Relaxed structures from a DFT study of C2H5 adsorbed on Ru(0001) precovered with 1.9 (Cp) per nm²

They can include metastable forms and reference structures, such as a clean host or a free molecule. Learned potentials proposed many of the starting structures, and made any amorphous part.

A slab (C17H20Ru100), relaxed in rev-vdW-DF2 with the first 50 atoms held:
137
Lattice="13.5531 0 0 -6.7765 11.7373 0 0 0 22.5" pbc="T T F"
Ru 0 1.565 6
Ru 2.711 1.565 6
Ru 5.421 1.565 6
Ru 8.132 1.565 6
Ru 10.842 1.565 6
Ru -1.355 3.912 6
Ru 1.355 3.912 6
Ru 4.066 3.912 6
Ru 6.777 3.912 6
Ru 9.487 3.912 6
Ru -2.711 6.26 6
Ru 0 6.26 6
Ru 2.711 6.26 6
Ru 5.421 6.26 6
Ru 8.132 6.26 6
Ru -4.066 8.607 6
Ru -1.355 8.607 6
Ru 1.355 8.607 6
Ru 4.066 8.607 6
Ru 6.776 8.607 6
Ru -5.421 10.955 6
Ru -2.711 10.955 6
Ru 0 10.955 6
Ru 2.711 10.955 6
Ru 5.421 10.955 6
Ru 1.355 0.782 8.138
Ru 4.066 0.782 8.138
Ru 6.777 0.782 8.138
Ru 9.487 0.782 8.138
Ru 12.198 0.782 8.138
Ru 0 3.13 8.138
Ru 2.711 3.13 8.138
Ru 5.421 3.13 8.138
Ru 8.132 3.13 8.138
Ru 10.843 3.13 8.138
Ru -1.355 5.477 8.138
Ru 1.355 5.477 8.138
Ru 4.066 5.477 8.138
Ru 6.777 5.477 8.138
Ru 9.487 5.477 8.138
Ru -2.711 7.825 8.138
Ru 0 7.825 8.138
Ru 2.711 7.825 8.138
Ru 5.421 7.825 8.138
Ru 8.132 7.825 8.138
Ru -4.066 10.172 8.138
Ru -1.355 10.172 8.138
Ru 1.355 10.172 8.138
Ru 4.066 10.172 8.138
Ru 6.777 10.172 8.138
Ru 0.003 10.95 10.242
Ru -0.01 1.558 10.292
Ru 2.704 1.563 10.28
Ru 5.418 1.56 10.277
Ru 8.128 1.572 10.279
Ru 10.853 1.569 10.259
Ru -1.366 3.907 10.274
Ru 1.357 3.931 10.274
Ru 4.064 3.923 10.269
Ru 6.777 3.918 10.282
Ru 9.479 3.919 10.259
Ru -2.721 6.259 10.282
Ru 0.007 6.26 10.279
Ru 2.708 6.27 10.253
Ru 5.427 6.262 10.259
Ru 8.135 6.261 10.27
Ru -4.063 8.611 10.285
Ru -1.358 8.607 10.271
Ru 1.353 8.604 10.28
Ru 4.063 8.607 10.282
Ru 6.774 8.602 10.273
Ru -5.426 10.962 10.276
Ru -2.709 10.953 10.264
Ru 2.717 10.96 10.28
Ru 5.422 10.953 10.254
Ru 1.349 0.766 12.329
Ru 9.481 0.773 12.336
Ru 2.72 3.112 12.305
Ru 5.43 3.123 12.309
Ru 0.054 3.152 12.337
Ru 8.129 3.167 12.322
Ru -1.398 5.516 12.318
Ru 9.497 5.492 12.338
Ru -2.72 7.803 12.332
Ru 0.011 7.813 12.328
Ru 2.65 7.839 12.335
Ru 5.432 7.841 12.349
Ru 8.178 7.833 12.327
Ru 1.378 10.134 12.322
Ru -4.102 10.172 12.328
Ru 4.068 10.157 12.325
Ru 6.807 10.178 12.324
Ru 4.032 0.795 12.441
Ru 6.76 0.782 12.356
Ru 12.207 0.765 12.438
Ru 10.853 3.136 12.394
Ru 1.309 5.45 12.391
Ru 4.062 5.47 12.374
Ru 6.78 5.474 12.436
Ru -1.357 10.152 12.376
H 0.324 3.507 14.285
C 0.769 4.566 14.286
C 9.783 2.175 14.442
C -0.418 11.075 14.442
C 11.171 0.29 14.515
C 9.769 0.721 14.466
C 6.283 0.795 14.47
C 4.845 1.133 14.522
C 11.149 2.65 14.512
C 6.028 5.171 14.549
C 4.555 5.306 14.511
C 6.595 6.49 14.527
C 4.261 6.717 14.453
C 5.507 7.477 14.474
C -1.751 10.514 14.494
C -2.691 11.65 14.53
C 12.015 1.449 14.559
H 8.926 2.789 14.741
H -1.121 5.61 14.748
H 1.743 4.377 14.774
H 3.298 7.145 14.753
H 0.467 10.511 14.753
H 4.478 2.069 14.947
H 7.591 6.732 14.9
H 4.695 11.044 14.883
H -3.697 11.564 14.943
H 8.98 0.149 14.955
H -0.549 1.449 15.016
H 7.022 1.39 15.013
H 11.409 3.577 15.024
H 6.526 4.31 14.997
H 3.893 4.584 14.991
H 5.585 8.437 14.99
H -1.968 9.56 14.976
C -0.122 5.417 15.194
H 0.329 6.407 15.363
H -0.29 4.937 16.177

A slab (C17H20Ru100), relaxed in rev-vdW-DF2 with the first 50 atoms held:
137
Lattice="13.5531 0 0 -6.7765 11.7373 0 0 0 22.5" pbc="T T F"
Ru 0 1.565 6
Ru 2.711 1.565 6
Ru 5.421 1.565 6
Ru 8.132 1.565 6
Ru 10.842 1.565 6
Ru -1.355 3.912 6
Ru 1.355 3.912 6
Ru 4.066 3.912 6
Ru 6.777 3.912 6
Ru 9.487 3.912 6
Ru -2.711 6.26 6
Ru 0 6.26 6
Ru 2.711 6.26 6
Ru 5.421 6.26 6
Ru 8.132 6.26 6
Ru -4.066 8.607 6
Ru -1.355 8.607 6
Ru 1.355 8.607 6
Ru 4.066 8.607 6
Ru 6.776 8.607 6
Ru -5.421 10.955 6
Ru -2.711 10.955 6
Ru 0 10.955 6
Ru 2.711 10.955 6
Ru 5.421 10.955 6
Ru 1.355 0.782 8.138
Ru 4.066 0.782 8.138
Ru 6.777 0.782 8.138
Ru 9.487 0.782 8.138
Ru 12.198 0.782 8.138
Ru 0 3.13 8.138
Ru 2.711 3.13 8.138
Ru 5.421 3.13 8.138
Ru 8.132 3.13 8.138
Ru 10.843 3.13 8.138
Ru -1.355 5.477 8.138
Ru 1.355 5.477 8.138
Ru 4.066 5.477 8.138
Ru 6.777 5.477 8.138
Ru 9.487 5.477 8.138
Ru -2.711 7.825 8.138
Ru 0 7.825 8.138
Ru 2.711 7.825 8.138
Ru 5.421 7.825 8.138
Ru 8.132 7.825 8.138
Ru -4.066 10.172 8.138
Ru -1.355 10.172 8.138
Ru 1.355 10.172 8.138
Ru 4.066 10.172 8.138
Ru 6.777 10.172 8.138
Ru -2.714 6.273 10.243
Ru -4.058 8.61 10.25
Ru -0.004 1.565 10.276
Ru 2.719 1.563 10.271
Ru 5.42 1.56 10.275
Ru 8.135 1.567 10.268
Ru 10.84 1.566 10.277
Ru -1.357 3.91 10.267
Ru 1.347 3.911 10.271
Ru 4.07 3.91 10.263
Ru 6.773 3.904 10.296
Ru 9.485 3.91 10.269
Ru 5.407 6.247 10.278
Ru -0.003 6.262 10.284
Ru 2.707 6.256 10.283
Ru 8.143 6.272 10.28
Ru -1.355 8.609 10.264
Ru 1.355 8.6 10.274
Ru 4.056 8.599 10.27
Ru 6.791 8.612 10.267
Ru -5.417 10.948 10.279
Ru -2.712 10.956 10.287
Ru 0.003 10.95 10.275
Ru 2.707 10.957 10.262
Ru 5.419 10.952 10.274
Ru 4.078 0.727 12.335
Ru 1.343 0.754 12.327
Ru 6.763 0.793 12.318
Ru 12.243 0.779 12.317
Ru -0.012 3.092 12.325
Ru 2.687 3.106 12.348
Ru 8.126 3.102 12.327
Ru 1.338 5.513 12.332
Ru 6.808 5.472 12.311
Ru -0.014 7.822 12.328
Ru 2.685 7.795 12.338
Ru 5.447 7.833 12.331
Ru -2.71 7.864 12.33
Ru -4.072 10.165 12.338
Ru -1.374 10.157 12.335
Ru 4.08 10.165 12.338
Ru 6.807 10.209 12.328
Ru 9.483 0.753 12.422
Ru 5.427 3.116 12.442
Ru 10.841 3.115 12.428
Ru -1.346 5.483 12.359
Ru 4.069 5.472 12.376
Ru 9.498 5.468 12.367
Ru 8.068 7.827 12.381
Ru 1.328 10.164 12.37
C 6.914 7.313 14.14
H 5.797 7.627 14.221
C 2.925 4.498 14.447
C -2.678 5.86 14.435
H 6.856 6.203 14.351
C 2.609 9.664 14.441
C 10.249 0.104 14.521
C 4.373 2.664 14.539
C 2.961 3.051 14.492
C -1.936 3.632 14.515
C 10.18 3.616 14.52
C -1.481 5.036 14.476
C 4.276 5.021 14.503
C 9.696 5.011 14.48
C 3.852 10.42 14.47
C 1.486 10.57 14.512
C 8.818 0.198 14.55
C 5.179 3.85 14.563
H 2.045 5.087 14.729
H -2.683 6.909 14.746
H 2.544 8.607 14.726
H 10.923 0.868 14.91
H 4.705 1.688 14.897
H 2.17 2.445 14.935
H -1.318 2.834 14.93
H 8.264 1.036 14.976
H 9.589 2.814 14.963
H 6.168 3.889 15.02
H 8.792 5.316 15.012
H -0.576 5.369 14.987
H 4.503 5.956 15.02
H 4.747 10.046 14.97
H 0.536 10.307 14.979
H 7.521 9.073 15.281
C 7.561 7.977 15.37
H 8.622 7.702 15.46
H 7.05 7.679 16.304

A slab (C17H20Ru100), relaxed in rev-vdW-DF2 with the first 50 atoms held:
137
Lattice="13.5531 0 0 -6.7765 11.7373 0 0 0 22.5" pbc="T T F"
Ru 0 1.565 6
Ru 2.711 1.565 6
Ru 5.421 1.565 6
Ru 8.132 1.565 6
Ru 10.842 1.565 6
Ru -1.355 3.912 6
Ru 1.355 3.912 6
Ru 4.066 3.912 6
Ru 6.777 3.912 6
Ru 9.487 3.912 6
Ru -2.711 6.26 6
Ru 0 6.26 6
Ru 2.711 6.26 6
Ru 5.421 6.26 6
Ru 8.132 6.26 6
Ru -4.066 8.607 6
Ru -1.355 8.607 6
Ru 1.355 8.607 6
Ru 4.066 8.607 6
Ru 6.776 8.607 6
Ru -5.421 10.955 6
Ru -2.711 10.955 6
Ru 0 10.955 6
Ru 2.711 10.955 6
Ru 5.421 10.955 6
Ru 1.355 0.782 8.138
Ru 4.066 0.782 8.138
Ru 6.777 0.782 8.138
Ru 9.487 0.782 8.138
Ru 12.198 0.782 8.138
Ru 0 3.13 8.138
Ru 2.711 3.13 8.138
Ru 5.421 3.13 8.138
Ru 8.132 3.13 8.138
Ru 10.843 3.13 8.138
Ru -1.355 5.477 8.138
Ru 1.355 5.477 8.138
Ru 4.066 5.477 8.138
Ru 6.777 5.477 8.138
Ru 9.487 5.477 8.138
Ru -2.711 7.825 8.138
Ru 0 7.825 8.138
Ru 2.711 7.825 8.138
Ru 5.421 7.825 8.138
Ru 8.132 7.825 8.138
Ru -4.066 10.172 8.138
Ru -1.355 10.172 8.138
Ru 1.355 10.172 8.138
Ru 4.066 10.172 8.138
Ru 6.777 10.172 8.138
Ru -2.713 6.273 10.243
Ru -4.058 8.61 10.25
Ru -0.004 1.565 10.276
Ru 2.719 1.563 10.271
Ru 5.42 1.56 10.275
Ru 8.134 1.568 10.268
Ru 10.839 1.565 10.278
Ru -1.358 3.91 10.269
Ru 1.346 3.911 10.271
Ru 4.07 3.91 10.264
Ru 6.774 3.904 10.295
Ru 9.485 3.91 10.268
Ru 5.407 6.247 10.277
Ru -0.003 6.262 10.284
Ru 2.706 6.256 10.283
Ru 8.143 6.272 10.28
Ru -1.355 8.608 10.264
Ru 1.355 8.6 10.275
Ru 4.057 8.599 10.27
Ru 6.791 8.612 10.267
Ru -5.417 10.949 10.279
Ru -2.712 10.956 10.287
Ru 0.003 10.951 10.275
Ru 2.708 10.957 10.262
Ru 5.419 10.952 10.274
Ru 4.077 0.728 12.334
Ru 1.344 0.755 12.327
Ru 6.763 0.794 12.319
Ru 12.244 0.779 12.316
Ru -0.012 3.092 12.325
Ru 8.127 3.103 12.327
Ru 1.337 5.512 12.331
Ru 6.809 5.47 12.309
Ru -0.013 7.822 12.328
Ru 2.687 7.795 12.339
Ru 5.449 7.833 12.331
Ru -2.71 7.864 12.33
Ru -4.072 10.165 12.338
Ru -1.374 10.158 12.334
Ru 4.08 10.165 12.34
Ru 6.807 10.21 12.328
Ru 9.484 0.752 12.424
Ru 2.688 3.107 12.352
Ru 5.427 3.116 12.445
Ru 10.84 3.115 12.427
Ru -1.345 5.482 12.363
Ru 4.07 5.472 12.373
Ru 9.498 5.469 12.365
Ru 8.069 7.827 12.38
Ru 1.328 10.164 12.366
C 6.914 7.325 14.143
H 5.795 7.634 14.222
C 2.92 4.472 14.447
C -2.661 5.859 14.437
H 6.86 6.218 14.361
C 2.642 9.659 14.436
C 10.229 0.119 14.526
C 4.408 2.671 14.545
C 2.986 3.027 14.496
C -1.951 3.62 14.517
C 10.165 3.626 14.518
C -1.476 5.018 14.48
C 4.26 5.026 14.498
C 9.7 5.027 14.478
C 3.865 10.444 14.473
C 1.496 10.538 14.507
C 8.796 0.178 14.55
C 5.187 3.874 14.562
H 2.028 5.043 14.73
H -2.652 6.908 14.748
H 2.601 8.599 14.718
H 10.881 0.896 14.924
H 4.76 1.705 14.911
H 2.208 2.404 14.939
H -1.345 2.814 14.935
H 8.22 1.003 14.97
H 9.56 2.831 14.955
H 6.177 3.937 15.014
H -0.565 5.338 14.989
H 8.802 5.344 15.012
H 4.465 5.964 15.019
H 4.77 10.089 14.971
H 0.555 10.25 14.978
H 7.514 9.098 15.269
C 7.558 8.003 15.368
H 8.619 7.733 15.459
H 7.048 7.712 16.304

A slab (C17H20Ru100), relaxed in rev-vdW-DF2 with the first 50 atoms held:
137
Lattice="13.5531 0 0 -6.7765 11.7373 0 0 0 22.5" pbc="T T F"
Ru 0 1.565 6
Ru 2.711 1.565 6
Ru 5.421 1.565 6
Ru 8.132 1.565 6
Ru 10.842 1.565 6
Ru -1.355 3.912 6
Ru 1.355 3.912 6
Ru 4.066 3.912 6
Ru 6.777 3.912 6
Ru 9.487 3.912 6
Ru -2.711 6.26 6
Ru 0 6.26 6
Ru 2.711 6.26 6
Ru 5.421 6.26 6
Ru 8.132 6.26 6
Ru -4.066 8.607 6
Ru -1.355 8.607 6
Ru 1.355 8.607 6
Ru 4.066 8.607 6
Ru 6.776 8.607 6
Ru -5.421 10.955 6
Ru -2.711 10.955 6
Ru 0 10.955 6
Ru 2.711 10.955 6
Ru 5.421 10.955 6
Ru 1.355 0.782 8.138
Ru 4.066 0.782 8.138
Ru 6.777 0.782 8.138
Ru 9.487 0.782 8.138
Ru 12.198 0.782 8.138
Ru 0 3.13 8.138
Ru 2.711 3.13 8.138
Ru 5.421 3.13 8.138
Ru 8.132 3.13 8.138
Ru 10.843 3.13 8.138
Ru -1.355 5.477 8.138
Ru 1.355 5.477 8.138
Ru 4.066 5.477 8.138
Ru 6.777 5.477 8.138
Ru 9.487 5.477 8.138
Ru -2.711 7.825 8.138
Ru 0 7.825 8.138
Ru 2.711 7.825 8.138
Ru 5.421 7.825 8.138
Ru 8.132 7.825 8.138
Ru -4.066 10.172 8.138
Ru -1.355 10.172 8.138
Ru 1.355 10.172 8.138
Ru 4.066 10.172 8.138
Ru 6.777 10.172 8.138
Ru 0.004 10.953 10.241
Ru -0.005 1.558 10.274
Ru 2.708 1.564 10.287
Ru 5.418 1.562 10.279
Ru 8.128 1.571 10.279
Ru 10.852 1.568 10.26
Ru -1.362 3.91 10.277
Ru 1.356 3.916 10.274
Ru 4.065 3.918 10.272
Ru 6.776 3.913 10.281
Ru 9.474 3.919 10.256
Ru -2.721 6.256 10.278
Ru 0.011 6.251 10.259
Ru 2.702 6.259 10.261
Ru 5.423 6.264 10.262
Ru 8.131 6.256 10.274
Ru -4.061 8.609 10.285
Ru -1.355 8.608 10.28
Ru 1.352 8.608 10.291
Ru 4.064 8.609 10.275
Ru 6.77 8.602 10.276
Ru -5.428 10.957 10.271
Ru -2.707 10.954 10.265
Ru 2.717 10.963 10.281
Ru 5.425 10.952 10.254
Ru 1.347 0.785 12.331
Ru 9.496 0.775 12.339
Ru 0.039 3.11 12.314
Ru 2.67 3.144 12.325
Ru 5.43 3.124 12.313
Ru 8.132 3.166 12.323
Ru -1.357 5.482 12.347
Ru 9.494 5.499 12.335
Ru -2.748 7.819 12.324
Ru 8.176 7.834 12.323
Ru 2.697 7.869 12.328
Ru 1.387 10.145 12.325
Ru -4.098 10.167 12.326
Ru 4.072 10.161 12.322
Ru 6.807 10.178 12.324
Ru 4.038 0.8 12.429
Ru 6.768 0.787 12.361
Ru 12.214 0.77 12.435
Ru 10.844 3.142 12.388
Ru 1.313 5.483 12.398
Ru 4.049 5.461 12.359
Ru 6.786 5.473 12.434
Ru 0.021 7.809 12.357
Ru 5.44 7.84 12.373
Ru -1.361 10.168 12.369
C 0.091 6.159 14.08
H -1.006 5.781 14.21
H -0.055 7.298 14.252
C 9.853 2.26 14.444
C -0.373 11.143 14.44
C 11.275 0.395 14.523
C 9.859 0.801 14.465
C 6.291 0.856 14.476
C 4.843 1.16 14.518
C 11.21 2.753 14.51
C 5.909 5.106 14.537
C 4.472 5.435 14.488
C 6.661 6.327 14.55
C 4.384 6.884 14.451
C 5.714 7.456 14.502
C -1.694 10.547 14.488
C -2.66 11.659 14.526
C 12.096 1.571 14.55
H 3.487 7.443 14.738
H 0.528 10.602 14.747
H 8.99 2.86 14.753
H 4.447 2.088 14.937
H 6.282 4.164 14.944
H 4.815 11.164 14.914
H -3.666 11.549 14.931
H 9.09 0.232 14.991
H 7.021 1.473 15.006
H -0.455 1.602 14.979
H -2.084 3.695 14.996
H 3.718 4.819 14.983
H 7.668 6.421 14.957
H 5.925 8.409 14.99
H -1.887 9.593 14.983
H 0.872 4.583 15.373
C 0.772 5.678 15.376
H 1.779 6.108 15.47
H 0.193 5.975 16.27
